NiAlP in F-43m by MACE-MPA-0 (machine-learned potential) -> bulk modulus K 134 GPa
HfZr3B4 in Cm by r2SCAN -> atomic volume 13.4 Å3/atom